Computed values

At the GGA-PBE level, magnesite (MgCO3) (space group R-3c) (+2.4% uniaxial strain along [11-20]) shows a calculated VBM–CBM gap of 4.99 eV.
According to TPSS, orthorhombic NbNH (space group Pmn2$_{1}$) (at the lattice parameters of NbNF) has a calculated VBM–CBM gap of 0.00 eV.
At the HSE06 level, tetragonal Sr$_{3}$ZnFe$_{2}$O$_{6}$ (strontium zinc iron oxide) (space group P4/mmm) shows a net magnetic moment μ of 0.66 μ_B/atom.
According to GGA-PBE, In2TeS (space group R-3m) has a bulk modulus K of 47 GPa.
According to GGA-PBE, Sr2AgO4 (space group I4/mmm) has a lattice parameter along the a axis of 4.097 Å, a length of lattice vector c of 12.47 Å, a volumetric mass density of 5.508 g/cm^3, a ⟨d$_{NN}$⟩ of 2.157 Å, a min. Sr–1NN distance of 2.424 Å and a maximum first-shell Sr–neighbour separation r$_{max}$ of 2.912 Å.
At the HSE06@PBE level, KLaSn2O6 (space group P4/mmm) (+1% biaxial strain in the (001) plane) shows a calculated smallest valence-to-conduction band gap at the same k-point of 3.581 eV.
At the MACE-MPA-0 (machine-learned potential) level, trigonal In$_{6}$NAs$_{5}$ (space group P3m1) shows a V/N of 27.2 Å³/atom.
According to r²SCAN, cubic Cs$_{2}$MoCdF$_{6}$ (cesium molybdenum cadmium fluoride) (space group Fm$\bar{3}$m) (remark: doubtful) has a polycrystalline longitudinal elastic wave velocity v$_{l}$ of 3.545 km/s, a shear sound speed (polycrystalline) of 1.761 km/s and a Debye characteristic temperature from elastic data of 219.7 K.
According to r²SCAN, monoclinic B$_{3}$Al$_{2}$Sb$_{5}$ (space group C2) has a ⟨d$_{NN}$⟩ (B site, 4-fold coordination) of 2.325 Å.
At the GGA-PBE level, tetragonal La$_{2}$ScTiO$_{6}$ (lanthanum scandium titanium oxide) (space group P4/mmm) (under an applied pressure of 6 GPa) shows a dilatation ΔV/V of -3.327 %.
According to MACE-MPA-0 (machine-learned potential), rhombohedral TiSiC$_{2}$ (space group R3m) has a lowest ω$_{opt}$(Γ) (< 0 if imaginary) of 137.1 1/cm.
According to HSE06, a sheet of ZnCl2 has a calculated smallest valence-to-conduction band gap at the same k-point of 5.854 eV.
At the r²SCAN level, CrHfN2 (space group P4/mmm) shows a V/N of 10.6 Å³/atom.
At the GGA-PBE level, orthorhombic ZrHf$_{3}$O$_{8}$ (zirconium hafnium oxide) (space group Cmmm) (+3.6% [001]/[100] shear strain) shows a hole effective mass m$_{h}$* harmonically averaged over directions of 2.122 m_0, an E$_{strained}$ − E$_{unstrained}$ of 5.272 meV atom⁻¹ and a shear stress of 3.655 GPa.
At the HSE06 level, tetragonal Ba$_{3}$Ge$_{2}$ (barium germanide) (space group P4$_{3}$2$_{1}$2) shows a calculated VBM–CBM gap of 0.89 eV.
At the GGA-PBE level, tetragonal CoCuAl$_{2}$ intermetallic (space group P4/mmm) (remark: without LO-TO splitting) shows an ω$_{max}$(Γ) of 356 1/cm.
At the r2SCAN+D4 level, monoclinic CaMgCl$_{4}$ (calcium magnesium chloride) (space group C2/m) (under uniaxial strain of -1% in the [010] direction) (remark: doubtful: it includes the strain energy of another functional's geometry) shows an E$_{strained}$ − E$_{unstrained}$ of 0.519 meV atom⁻¹.
At the GGA-PBE level, rhombohedral AlCu intermetallic (space group R$\bar{3}$m) (under uniaxial strain of -1.2% in the [0001] direction) shows a calculated VBM–CBM gap of 0.00 eV. In the lab, unstrained AlCu (body-centered orthorhombic) shows a band gap of 0 eV (metallic, no gap).
At the rSCAN level, trigonal TiO$_{2}$ (titanium oxide) (space group P3$_{1}$21) (under uniaxial strain of -1% in the [0001] direction) (remark: doubtful) shows a hole effective mass m$_{h}$* harmonically averaged over directions of 1.696 m_0. In experiments on unstrained TiO2 (anatase, I41/amd), the hole mass is 0.8 m_e (298 K).
At the SevenNet-0 (machine-learned potential) level, GeZnSn2O6 (space group R3) (remark: doubtful: it relaxed to a cell whose proportions differ from the given one's by over 8%) shows a G$_{VRH}$ of 13.79 GPa, a Young's modulus E in the Hill approximation of 36.24 GPa, an elastic constant C$_{11}$ of 143.8 GPa, an elastic constant C$_{12}$ of 60.59 GPa, an elastic constant C$_{13}$ of 9.24 GPa and an elastic constant C$_{33}$ of 14.00 GPa.
At the MACE-MPA-0 (machine-learned potential) level, trigonal RuCo$_{2}$Si$_{6}$ (ruthenium cobalt silicide) (space group P$\bar{3}$m1) (remark: without LO-TO splitting) shows an ω$_{max}$(Γ) of 355 1/cm.
At the PBEsol+D3(BJ) level, monoclinic La$_{4}$O$_{3}$S$_{3}$ (space group P2/m) (under an applied pressure of 6 GPa) shows an electron effective mass m* of 0.83 m_0.
According to GGA-PBE, rhombohedral Ga$_{5}$P$_{4}$As (space group R3m) (+4.5% [0001]/[1$\bar{1}$00] shear strain) has a ⟨d$_{NN}$⟩ of 2.389 Å, a min. P–1NN distance of 2.381 Å and a maximum first-shell P–neighbour separation r$_{max}$ of 2.415 Å.
At the PBEsol0 level, cubic Pb$_{2}$HfTiO$_{6}$ (lead hafnium titanium oxide) (space group Fm$\bar{3}$m) (+2.25% biaxial strain parallel to (001), zero out-of-plane strain) (remark: doubtful: the step to a band edge, which was taken from another method's bands, may not hold here) shows a calculated smallest valence-to-conduction band gap at the same k-point of 4.527 eV.
According to HSE03, an atomically thin sheet of BaBi$_{2}$Te$_{4}$ (barium bismuth telluride) has a VBM depth below vacuum of 6.00 eV.
According to PET-OMAD-S (machine-learned potential), Pd3Cd3As2 (space group Pm) (remark: doubtful: it relaxed to a cell whose proportions differ from the given one's by over 8%) has a lowest ω$_{opt}$(Γ) (< 0 if imaginary) of 63.36 1/cm.
At the MACE-MPA-0 (machine-learned potential) level, MoRu2Al (space group Fm-3m) (on the lattice of TaRu2Al) (remark: without LO-TO splitting) shows an ω$_{max}$(Γ) of 273 1/cm.
At the LDA level, MoNbS4 (space group P-6m2) (+1.2% biaxial strain in the (0001) plane) shows a V/N of 17.9 Å³/atom.
At the r2SCAN+D3(BJ) level, Al4Te2SeS (space group Pm) shows a calculated smallest valence-to-conduction band gap at the same k-point of 1.830 eV.
According to vdW-DF-cx, trigonal GaIn$_{3}$Se$_{3}$S (space group P3m1) ((0001)-plane biaxial strain: +1.2%) has an E$_{strained}$ − E$_{unstrained}$ of 1.946 meV atom⁻¹ and an average in-plane normal stress (+ tensile, − compressive) of 0.908 GPa.
According to GGA-PBEsol, orthorhombic LaNiHgSi (lanthanum nickel mercury silicide) (space group Cmmm) ((001)-plane biaxial strain: +2%) has a calculated VBM–CBM gap of 0.00 eV.
According to PBE0, TiSiO4 (space group Pnc2) has a calculated smallest valence-to-conduction band gap at the same k-point of 5.092 eV.